formula	space group	system	functional	remark	result
In-Ga-Zn oxide (amorphous, 1:2:1 metal atomic ratio)	-	O atom (bonded to 2 In and 2 Ga; 2.73 Å from the defect) at an O vacancy holding two H (charge +2; as one H on metal and a hydroxyl; the missing O was bonded to 2 In, 1 Ga and 1 Zn; nearest metals Zn at 2.0 Å, Ga at 2.1 Å, In at 2.5 Å, In at 2.9 Å and Ga at 3.2 Å)	LAK on r²SCAN geometries	such values missed their lab check; a learned potential made the glass	oxygen-17 quadrupolar coupling C_Q -2.37 MHz
[VO₂Cl(OH)]⁻ in aqueous solution	-	tetrahedral, S = 0	B3LYP-D4/C-PCM with no outer waters	-	distance from the most positive H to its bonded O atom 0.972 Å; E_ZPE 53.8 kJ/mol; CN(V) 4
one Bi atom on suspended graphene with a V2 defect whose 4 dangling-bond atoms are exchanged alternately for N and O	-	-	r²SCAN+rVV10	not checked against measurements; the highest hop lies on one face, not in the crossing	barrier to cross the sheet from its landing position 1.57 eV
NH₂ adsorbed on OH/H₂O-terminated GaN(0001), 3 OH and 1 H₂O per 4 top Ga atoms	-	molecular adsorption, coverage 0.95 nm⁻²	r²SCAN+rVV10	the slab has an unscreened polarization field; the surface is metastable, as it has a lower form	total Bader charge summed over the adsorbate atoms, net of nuclear charge 0.00 e; vacuum energy level shift on adsorption -0.14 eV; adsorbate spin magnetic moment from Hirshfeld partitioning (absolute value) 0.92 μB
low-density a-InGaZnO₄ model with ρ = 4.75 g·cm⁻³	-	Zn atom (bonded to 3 O at 1.83 to 2.01 Å), undefected host, quenched structure no. 2	LAK on r²SCAN geometries	such values missed their lab check; a learned potential made the glass	C_Q(⁶⁷Zn) 51.6 MHz
process e⁻ + CH₃CHF → CHF + CH₃⁻ (dissociative attachment, gas phase)	-	parent molecule: 1-fluoroethyl radical	PBE0-D3(BJ)//ωB97X-D3(BJ)	not checked against measurements	thermodynamic threshold (T = 0 K) 4.14 eV
Mo2N	I41/amd	free-standing 0.79 nm thick (001) film, 12 atomic layers, 300 K, current along the more conductive in-plane <100> axis	r2SCAN	not checked against measurements	ballistic conductance per unit width at E − EF = -0.2 eV 8.45 G₀/nm; ballistic conductance per unit width at E − EF = -0.1 eV 7.89 G₀/nm; ballistic conductance per unit width at E − EF = +0.1 eV 6.95 G₀/nm; ballistic conductance per unit width at E − EF = +0.2 eV 7.41 G₀/nm
monoclinic (P21/c) Hf0.5Zr0.5O2 with Sr on 9.38% of the cation sites and compensating vacancies on 4.69% of the O sites	-	stress-free, one quasi-random Zr15Hf14Sr3O61 cell	HSE06	-	direction-averaged clamped-strain static permittivity 18.9; lowest principal clamped static permittivity ε^S 16.4; ε2^S (static, ε1^S ≤ ε2^S ≤ ε3^S, principal values) 19.2; maximum principal static dielectric constant, strain-clamped 21.0
In-Ga-Zn oxide (amorphous, 2:3:1 metal atomic ratio)	-	O atom (bonded to 1 In, 1 Ga and 1 Zn; 2.93 Å from the defect) at interstitial H (charge +1; as a hydroxyl; nearest metals Ga at 2.4 Å, In at 2.6 Å, In at 2.9 Å, Zn at 3.0 Å and Ga at 3.1 Å)	r2SCAN	not checked against measurements; a learned potential made the glass; includes a lasting rearrangement of the glass; without the cell's charged background, about 0.2 eV higher per unit of positive charge; with the core hole its sign may differ	initial-state O 1s core-level shift (CLS) from the mean O binding energy in the defect-free film 0.20 eV; initial-state ΔBE(O 1s) vs. the same atom without the defect 0.06 eV
gaseous TaCl⁺	-	quartet, cation of: tantalum monochloride	ωB97X-D3(BJ)	-	Ta–Cl separation 2.175 Å
amorphous In-Ga-Zn oxide (In:Ga:Zn = 2:1:1)	-	O atom (bonded to 4 In; 2.46 Å from the defect) at interstitial H (charge -1; as a hydroxyl; nearest metals Zn at 2.3 Å, In at 2.6 Å, In at 2.7 Å, In at 3.0 Å and In at 3.0 Å)	HSE06 on r²SCAN geometries	such values missed their lab check; a learned potential made the glass; it may ionize in a larger cell; metals trap two of the electrons, and in HSE06 such forms are almost never as stable as charge +1; the sign means little, as η is near 1	oxygen-17 quadrupolar coupling C_Q 3.31 MHz
Mo-terminated A15 Mo3Al(110) with a flat, clean surface	-	cut with its top layer 0.87 Å above the next (Mo) layer, termination variant 1, primitive surface cell	PBEsol + Boltzmann transport	the same calculation in r2SCAN missed its lab check on pure metals	degree of diffuse electron scattering, 1 - p (0 when purely specular) 0.220; dρ/d(1/t) per surface in the thick-film limit, averaged over transport directions 5.20 μΩ cm nm; dρ/d(1/t) per surface in the thick-film limit, J ∥ [001] 4.50 μΩ cm nm; dρ/d(1/t) per surface in the thick-film limit, J ∥ [11̄0] 5.91 μΩ cm nm; diffuse scattering fraction 1 - p before relaxation (0 for specular scattering) 0.214; excess resistivity × film thickness per surface, thick-film limit, assuming completely diffuse surface scattering 23.60 μΩ cm nm